DFT results

crystal, space group, case, method, remark, "frequency of the lowest phonon-scattering resonance, sharp or broad, determined from scattering phase shifts [THz]"
4H-SiC, -, "Zn_{C} defect, 4H, C(h) site, charge state +1, 3 unpaired electrons", PBEsol (partly with r2SCAN force constants) + T-matrix, "not checked against measurements; the defect's scattering is probably a little low; a charged defect's resonance can depend on the cell's size; leaves out scattering by the defect's spin or reorientation; from a small supercell, whose images affect the defect strongly", 3.8
ZnInGaO4, "R3m, rhombohedral", "Rh_{In} defect, ordered host, defect in charge state 0", HSE06 (partly with r2SCAN force constants) + T-matrix, "not checked against measurements; the real, disordered material conducts heat much less well", 4.1